When a Ga<sub>4</sub>InNAs<sub>4</sub>(010) slab (space group Cm, no. 8) (7.8-Å-thick slab) is calculated with r2SCAN+D3(BJ)-ATM, the conduction band minimum below the vacuum level is 3.8 eV.
We ran TASK on a sheet of Ga2SeS (space group Pm) (1 layer) and found that its conduction band minimum below the vacuum level is 2.9 eV.
When a SrNa<sub>2</sub>O<sub>2</sub>(11-20) slab (space group P-3m1, no. 164) (5.6-Å-thick slab) is calculated with DFT-r2SCAN, the conduction band minimum below the vacuum level is 1.6 eV.
When an In<sub>5</sub>NP<sub>3</sub>As(11-20) slab (space group R3m, no. 160) (8.1-Å-thick slab) is calculated with WC, the conduction band minimum below the vacuum level is 4.3 eV.